Computed values

Compound	Space group	Theory	Result
Ca₃Au₃Zn₈	Immm	r²SCAN	ωp 4.66 eV; rms Fermi velocity ⟨v_F²⟩^(1/2) 6.25 ×10⁵ m/s; ρλ 15.4 ×10⁻¹⁶ Ω m²; lowest free-carrier plasma energy 4.27 eV; maximum plasma energy ħω_p 5.02 eV; resistivity–mean free path product along the best axis 13.6 ×10⁻¹⁶ Ω m²
Zr4Ti2In3N3	C2/c	r²SCAN	ωp 2.77 eV; rms Fermi velocity ⟨v_F²⟩^(1/2) 3.25 ×10⁵ m/s; ρλ 22.4 ×10⁻¹⁶ Ω m²; lowest free-carrier plasma energy 2.70 eV; maximum plasma energy ħω_p 2.82 eV; resistivity–mean free path product along the best axis 20.2 ×10⁻¹⁶ Ω m²
Sr₂RhIrSn₄	Amm2	r²SCAN	ωp 4.09 eV; rms Fermi velocity ⟨v_F²⟩^(1/2) 6.04 ×10⁵ m/s; ρλ 18.8 ×10⁻¹⁶ Ω m²; lowest free-carrier plasma energy 3.40 eV; maximum plasma energy ħω_p 4.70 eV; resistivity–mean free path product along the best axis 15.1 ×10⁻¹⁶ Ω m²
MgPdCuAu	Pmmm	r²SCAN	ωp 5.71 eV; rms Fermi velocity ⟨v_F²⟩^(1/2) 9.84 ×10⁵ m/s; ρλ 15.8 ×10⁻¹⁶ Ω m²; lowest free-carrier plasma energy 4.70 eV; maximum plasma energy ħω_p 6.24 eV; resistivity–mean free path product along the best axis 13.3 ×10⁻¹⁶ Ω m²
MgAgAl	Imma	r²SCAN	ωp 5.46 eV; rms Fermi velocity ⟨v_F²⟩^(1/2) 10.1 ×10⁵ m/s; ρλ 17.4 ×10⁻¹⁶ Ω m²; lowest free-carrier plasma energy 5.36 eV; maximum plasma energy ħω_p 5.64 eV; resistivity–mean free path product along the best axis 15.9 ×10⁻¹⁶ Ω m²
Ca₂Ni₅C₃	P4/mbm	r²SCAN	ωp 3.03 eV; rms Fermi velocity ⟨v_F²⟩^(1/2) 2.73 ×10⁵ m/s; ρλ 15.7 ×10⁻¹⁶ Ω m²; lowest free-carrier plasma energy 2.94 eV; maximum plasma energy ħω_p 3.20 eV; resistivity–mean free path product along the best axis 12.9 ×10⁻¹⁶ Ω m²
MgNiRuIn	F4̄3m	r²SCAN	ωp 4.94 eV; rms Fermi velocity ⟨v_F²⟩^(1/2) 5.69 ×10⁵ m/s; ρλ 12.1 ×10⁻¹⁶ Ω m²
LaY₂Te₄	Cmcm	r²SCAN+rVV10	ωp 2.09 eV; rms Fermi velocity ⟨v_F²⟩^(1/2) 3.78 ×10⁵ m/s; ρλ 47.3 ×10⁻¹⁶ Ω m²; lowest free-carrier plasma energy 1.49 eV; maximum plasma energy ħω_p 2.82 eV; resistivity–mean free path product along the best axis 28.0 ×10⁻¹⁶ Ω m²
Y₄Ir₂Au	R3̄m	r²SCAN	ωp 4.27 eV; rms Fermi velocity ⟨v_F²⟩^(1/2) 5.61 ×10⁵ m/s; ρλ 15.7 ×10⁻¹⁶ Ω m²; lowest free-carrier plasma energy 4.04 eV; maximum plasma energy ħω_p 4.38 eV; resistivity–mean free path product along the best axis 15.0 ×10⁻¹⁶ Ω m²
Hf₃TiRu₂	P4/mmm	r²SCAN	ωp 3.48 eV; rms Fermi velocity ⟨v_F²⟩^(1/2) 3.32 ×10⁵ m/s; ρλ 16.1 ×10⁻¹⁶ Ω m²; lowest free-carrier plasma energy 2.83 eV; maximum plasma energy ħω_p 3.76 eV; resistivity–mean free path product along the best axis 13.3 ×10⁻¹⁶ Ω m²
MgIr₂B₂	I4/mmm	r²SCAN	ωp 3.37 eV; rms Fermi velocity ⟨v_F²⟩^(1/2) 6.32 ×10⁵ m/s; ρλ 30.7 ×10⁻¹⁶ Ω m²; lowest free-carrier plasma energy 2.60 eV; maximum plasma energy ħω_p 3.69 eV; resistivity–mean free path product along the best axis 24.5 ×10⁻¹⁶ Ω m²
Nb₃VS₆	P6₃22	r²SCAN	ωp 0.45 eV; rms Fermi velocity ⟨v_F²⟩^(1/2) 2.14 ×10⁵ m/s; ρλ 778 ×10⁻¹⁶ Ω m²; lowest free-carrier plasma energy 0.42 eV; maximum plasma energy ħω_p 0.49 eV; resistivity–mean free path product along the best axis 642 ×10⁻¹⁶ Ω m²
Mg4Pt15Sn	P4/mmm	r²SCAN	ωp 4.35 eV; rms Fermi velocity ⟨v_F²⟩^(1/2) 3.68 ×10⁵ m/s; ρλ 10.7 ×10⁻¹⁶ Ω m²; lowest free-carrier plasma energy 3.21 eV; maximum plasma energy ħω_p 4.82 eV; resistivity–mean free path product along the best axis 8.77 ×10⁻¹⁶ Ω m²
Nb₄AuC₂Sb	P6̄m2	r²SCAN	ωp 2.95 eV; rms Fermi velocity ⟨v_F²⟩^(1/2) 3.73 ×10⁵ m/s; ρλ 24.5 ×10⁻¹⁶ Ω m²; lowest free-carrier plasma energy 2.09 eV; maximum plasma energy ħω_p 3.30 eV; resistivity–mean free path product along the best axis 20.0 ×10⁻¹⁶ Ω m²
CrN	Pmmn	r²SCAN	ωp 2.71 eV; rms Fermi velocity ⟨v_F²⟩^(1/2) 2.90 ×10⁵ m/s; ρλ 20.7 ×10⁻¹⁶ Ω m²; lowest free-carrier plasma energy 2.31 eV; maximum plasma energy ħω_p 3.18 eV; resistivity–mean free path product along the best axis 15.0 ×10⁻¹⁶ Ω m²
YInGe₂	P4/mmm	r²SCAN	ωp 7.82 eV; rms Fermi velocity ⟨v_F²⟩^(1/2) 10.8 ×10⁵ m/s; ρλ 9.30 ×10⁻¹⁶ Ω m²; lowest free-carrier plasma energy 7.27 eV; maximum plasma energy ħω_p 8.08 eV; resistivity–mean free path product along the best axis 8.66 ×10⁻¹⁶ Ω m²